DFT results

- hydroxylated α-cristobalite SiO₂(101) (single silanols, 4.9 OH/nm²), band of the O-H stretch of OH bonded to B (one mode per cell) at the reacting site after the step B-O-H* + Hf(NMe2)4 → B-O-Hf(NMe2)3* + HNMe2 (earlier: BCl3 binds at O-H and loses Cl as HCl, then H2O replaces the grafted group's Cl with OH, releasing HCl (twice)), 1.6 nm² cell: r2SCAN+rVV10 (remark: such values missed their lab check in r2SCAN+rVV10; the product may have lower forms) ν̃_harm 3807 cm⁻¹, anharmonic wavenumber ν̃_anh (Morse approximation) 3622 cm⁻¹, vibrational wavenumber in the harmonic approximation with hydrogen exchanged for deuterium 2771 cm⁻¹